DFT results

crystal, symmetry, case, method, remark, result
Mo₄S₆TeSe, -, 2D slab, WC, doubtful: it includes the strain energy of another functional's geometry, enthalpy of mixing from the two-dimensional end members Mo₂S₃Se and Mo₂S₃Te of the same structure type -1.954 meV atom⁻¹
monoclinic Ti₃Nb₂CN₄, Cm, "neutral nitrogen vacancy defect (site 3 of 4), 30-atom cell", WC, -, electronic DOS in a window of about ±0.4 eV centered on the Fermi energy 0.403 states/eV per atom